Computed values

TiNbWAl (F-43m), neutral titanium-on-tungsten antisite defect, 32-atom supercell, referenced to the pure elements / r²SCAN-L (remark: doubtful: it includes the strain energy of another functional's geometry) / E_f 0.51 eV